First-principles data

According to DD-PBE0, nitrogen substituting for oxygen in amorphous indium gallium zinc oxide (In:Ga:Zn = 5:1:3) (oxygen position formerly bound to gallium (1.79 Å), zinc (1.88 Å) and indium (2.10 Å)) (remark: a learned potential made the glass; not checked against measurements, and a related check on crystals missed; one site in one model) has a transition level below conduction band (+1/-1) of 0.25 eV and a transition level above valence band (+1/-1) of 2.54 eV.
According to optB88-vdW//rev-vdW-DF2, the reaction Al(CH3)ClI* → AlClI* + CH3* on Al-terminated γ-TiAl(110) (remark: this method puts whole depositions too far uphill) has a reaction energy (each species adsorbed separately) of 0.26 eV.